Calculated properties

| formula | symmetry | method | remark | result | observed |
|---|---|---|---|---|---|
| RbPSe3 | Immm | DFT (PBEsol) | doubtful | hole mass (harmonic mean over directions) 0.647 m_e | - |
| SrZnCdF6 | P312 | DFT (PBEsol) | doubtful | hole mass (harmonic mean over directions) 4.384 m_e | - |
| CaInGeH | P3m1 | r2SCAN meta-GGA | - | hole mass (harmonic mean over directions) 0.642 m_e | - |
| Ca3Cd2Se4Te | Cm | r2SCAN meta-GGA | doubtful | hole mass (harmonic mean over directions) 1.610 m_e | - |
| ordered Rb0.5K0.5Cl | Fm-3m | DFT (PBEsol) | - | hole mass (harmonic mean over directions) 1.353 m_e; shear modulus (Hill average) 10.71 GPa; Young's modulus (Hill average) 27.44 GPa; elastic constant C11 47.78 GPa; elastic constant C12 7.44 GPa | Rb0.5K0.5Cl (alloy, rock salt, Fm-3m): shear modulus = 8.34 GPa (300 K, Hill average from single-crystal constants, resonance) |
| SrTiF6 | R-3m | PBEsol+U | doubtful | hole mass (harmonic mean over directions) 2.798 m_e | - |
| Al4InP3Se3 | Pmm2 | r²SCAN+D3(BJ)-ATM | - | hole mass (harmonic mean over directions) 0.907 m_e | - |
| In2Al5P4As3 | R3m | DFT-LDA | - | hole mass (harmonic mean over directions) 0.240 m_e | - |